Calculated properties

crystal, case, theory, remark, result
3C-SiC, "Ca on the C site, net charge +2, off-centre Ca in the optimised geometry", PBEsol, "from a small supercell, whose images affect the defect strongly", interatomic distance from Ca to each of its 2 nearest Si among the neighbours of Ca and of its original site 2.43 angstrom; longitudinal force constant between Ca and each of the 2 nearest Si atoms neighboring it or its starting site 10.8 eV/Å²; interatomic distance from Ca to each of its 4 nearest C among the neighbours of Ca and of its original site 2.53 angstrom; longitudinal force constant between Ca and each of the 4 nearest C atoms neighboring it or its starting site 1.8 eV/Å²; Ca···Si contact distance for the 3rd to 4th closest of the Si atoms adjacent to Ca or to its site before relaxation 2.73 angstrom; Ca–Si stretching force constant for the 3rd to 4th nearest Si among the neighbors of Ca and of its initial site 5.8 eV/Å²
underdense amorphous InGaZnO4 of density 5.24 g/cm³, "O atom (neighbours Ga at 1.83 Å (which has 4 O), In at 2.15 Å (5 O), In at 2.18 Å (5 O)), melt-quench model no. 5, without defects, 1 eV smearing, energy calibration from the experimental ZnO peak position", LAK with a full core hole on r²SCAN geometries, not checked against measurements; a learned potential made the glass, cross section at the 1st of 2 maxima in the O K-edge NEXAFS spectrum 1.19 Mb; peak absorption cross section at the oxygen K edge (2nd peak out of 2) 0.60 Mb
lone Co adatom on an Sb-doped Co(0001) surface (1/4 of top-layer sites substituted), -, r²SCAN+rVV10, "not checked against measurements; the adatom is metastable, as it's lower once it enters or rearranges the surface; the added element's arrangement is assumed", minimum activation energy for surface diffusion by hopping 0.400 eV
gas-phase GeH4 activation by RhCl(CO)2 through oxidative addition to yield RhH(GeH3)Cl(CO)2, -, PW6B95-D3(BJ)//ωB97X-D3(BJ), the same calculation in ωB97M-V missed its lab check on transition metals' reaction enthalpies, enthalpy of reaction at 298 K -69.2 kJ/mol
a-SiO2 after densification, "reaction Si-O + H2 → Si-H + H-O of one molecule with one Si-O bond, a single typical 1.62 Å bond between the attacked Si (bound to 4 O) and the leaving O (bound to 2 Si, bond angle 137°)", transition-state theory on r²SCAN+rVV10, not checked against measurements; the glass is a bond-switching model; no tunnelling or back reaction, "log₁₀ A (pre-exponential factor A in s⁻¹, with zero-point correction, 25 °C) 12.2; log₁₀ k (k in s⁻¹, from the reactant complex, 400 °C) -5.5; decadic logarithm of the rate in s⁻¹, normalised per bond, with the dissolved molecules in equilibrium with 1 bar of gas at 400 °C -14.5; log₁₀ A (pre-exponential factor A in s⁻¹, with zero-point correction, 400 °C) 12.0; log₁₀ k (k in s⁻¹, from the reactant complex, 900 °C) 1.8; decadic logarithm of the rate in s⁻¹, normalised per bond, with the dissolved molecules in equilibrium with 1 bar of gas at 900 °C -5.5"
N2H4(a) → NH2NH(a) + H(a) on the Rh(100) facet, -, harmonic transition-state theory on RPBE//rev-vdW-DF2, -, log10 kf(200 °C) in s⁻¹ 5.8; log10 kf(300 °C) in s⁻¹ 7.1; log10 kf(400 °C) in s⁻¹ 8.0; log10 of the backward rate constant in site⁻¹ s⁻¹ at 300 °C and unit coverages 4.0; log10 of the reactive sticking coefficient at 300 °C -4.0
Zr(NEtMe)4 adsorbed on bare In0.5Ga0.5As(110), "coverage 0.51 per nm², intact", r²SCAN+rVV10, the alloy is an ordered stand-in, surface deformation energy 0.72 eV; adsorbate distortion energy 1.42 eV; interaction energy between the distorted adsorbate and distorted surface -4.18 eV; nonlocal vdW term of the adsorption energy -0.94 eV
bare wurtzite ZnO(10-10), "C atom (in C2H6N; bonded to 3 H and N; one of 2 alike) of the adsorbed product of the step ZrCp(NMe2)3 → Zr(C5H5)(NMe2)2* + NMe2*, coverage 0.75 per nm²", r²SCAN on r²SCAN+rVV10 geometries, the product may have lower forms, "Bader charge on C in the ground state 0.32 e; Q_Bader of C (final state, incl. core-hole charge) -0.78 e; core-hole-induced increase in the adsorbate's Bader electron count (overestimates CT) 0.21"
amorphous Ga-Zn mixed oxide with a molar Ga-to-Zn ratio of 2:1, "Ga atom (bonded to 4 O; 3.68 Å from the defect) at an O vacancy (charge +2; the missing O was bonded to 2 Ga and 1 Zn; nearest metals Ga at 1.9 Å, Ga at 2.1 Å, Zn at 2.5 Å, Ga at 3.4 Å and Ga at 3.5 Å)", HSE06 on r²SCAN geometries, such values missed their lab check; a learned potential made the glass, ⁷¹Ga quadrupolar coupling constant C_Q 22.9 MHz
the second transition state in the aqueous cleavage of the Si-O bond of Si(CH3)(OH)2-OSiH3 (a cluster model of a low-k organosilicate) by H3PO4, "4 further explicit waters, etchant at 1 mol/L, associative path; at this point: Si-O breaks and H transfer", B3LYP-D4/C-PCM, -, Si–O(leaving group) distance 1.952 angstrom; imaginary frequency magnitude 735 cm^-1
the reactant complex of the gas-phase protolysis WO2Cl2 + CH3SH → WO2(CH3S)Cl + HCl, singlet, PBE0-D3(BJ)//ωB97X-D3(BJ), not checked against measurements, enthalpy relative to the separated reactants at 298 K -47.3 kJ/mol
diamond(110) that is otherwise H-covered, "reaction C2H2(g) → C2H2* (addition to dangling bonds; one C atom bonds to the bare site) at a bare C atom, H adsorbed on a neighboring C atom, simulation cell of 1.07 nm²", HSE06-D3(BJ)//r²SCAN+rVV10, not checked against measurements, reactant adsorption energy (negative if bound) -0.25 eV; ΔE from reactants at infinite separation to product -0.56 eV
subsurface O interstitial in Si-terminated h-MoSi2(10-11), "1.4 oxygen atoms per nm², in the most stable of the sites lying up to 2.15 Å under the surface", rev-vdW-DF2, a host atom moved far off its site, max. host atom displacement 1.34 angstrom; strain energy in the host matrix 1.83 eV
amorphous phase of In-Ga-Zn-O with 1:4:1 cation stoichiometry, "Ga atom (with a share of the trapped electrons; neighbours O at 1.87, 1.89 and 2.09 Å; nearest metal Zn at 2.47 Å; 1.49 Å from the defect) at an O vacancy (charge 0; the missing O was bonded to 1 In, 2 Ga and 1 Zn; nearest metals Ga at 1.5 Å, Zn at 1.7 Å, Ga at 2.3 Å, In at 2.3 Å and Ga at 3.5 Å)", LAK on r²SCAN geometries, "such values missed their lab check; a learned potential made the glass; the sign means little, as η is near 1", ⁷¹Ga quadrupolar coupling constant C_Q -27.5 MHz; electric field gradient asymmetry parameter 0.99
H-terminated Ge(111) (one H per surface Ge atom), "etch step (*Ge)GeBr3 → *GeBr + GeBr2(g) (GeBr2 leaving), 1.25 nm² surface cell", r²SCAN+rVV10, so low a frequency is only rough, lower limit on the imaginary-mode frequency νi at the saddle point 85 cm^-1
HCOOH(ad) → COOH(ad) + H(ad) on Cp/Ir(111) (Cp precoverage 1.9 × 10¹⁴ cm⁻²), surface cell area 1.61 nm², harmonic transition-state theory on RPBE//rev-vdW-DF2, the layer has a lower arrangement that the search missed, log10 of the backward rate constant in site⁻¹ s⁻¹ at 300 °C and unit coverages 4.1